Calculated properties

Calculations on a surface Co atom (bonded to 9 Co, and to Mo of the adsorbate; 0.1 Å below the adsorbate-free surface's top heavy atom) beside the adsorbed product of the step MoO2Cl2 → MoOCl2* + O* on bare Co(0001) slab (surface concentration Γ = 1.19 nm⁻²) with r2SCAN on r2SCAN+rVV10 geometries (remark: the product may have lower forms) yield a Q_Bader of Co (ground state) of -0.27 e, a Bader charge on Co in the core-hole state, including the charge of the hole of -0.32 e, a local spin magnetic moment on Co in the ground state of 1.32 μB and a local spin magnetic moment on Co in the core-hole state of 0.24 μB.